Computed values

formula & case & theory & remark & result \\
\hline
amorphous oxide of Ga and Zn in the atomic ratio 5:1 & Ga atom (bonded to 5 O at 1.79 to 2.28 Å), melt-quench model no. 5, without defects & LAK on r2SCAN geometries & such values missed their lab check; a learned potential made the glass & NQCC C_Q for Ga-71 -19.1 MHz \\
amorphous oxide of In and Ga in the atomic ratio 1:5 & Ga atom (bonded to 4 O; 3.95 Å from the defect) at an O vacancy (charge +2; the missing O was bonded to 3 Ga; nearest metals Ga at 2.0 Å, Ga at 2.0 Å, Ga at 2.3 Å, Ga at 2.8 Å and Ga at 3.0 Å) & r2SCAN & such values missed their lab check; a learned potential made the glass & NQCC C_Q for Ga-71 15.7 MHz; η (EFG) 0.50 \\
amorphous Ga-Zn oxide (Ga:Zn = 2:1) & Ga atom (neighbours O at 1.84, 1.88 and 1.94 Å; H at 1.60 Å; nearest metal Ga at 2.86 Å; 1.6 Å from the defect) at an O vacancy holding two H (charge 0; as two H on metals; the missing O was bonded to 2 Ga and 1 Zn; nearest metals Ga at 2.0 Å, Zn at 2.0 Å, Ga at 2.3 Å, Ga at 3.2 Å and Ga at 3.2 Å) & r2SCAN & such values missed their lab check; a learned potential made the glass & NQCC C_Q for Ga-71 -16.8 MHz; η (EFG) 0.56 \\
amorphous oxide with a metal composition of In:Ga:Zn = 1:4:1 & Ga atom (bonded to 4 O at 1.83 to 1.87 Å) (the lower in coupling of 2 such), melt-quench model no. 8, without defects & r2SCAN with semicore states & such values missed their lab check; a learned potential made the glass & NQCC C_Q for Ga-71 -14.3 MHz \\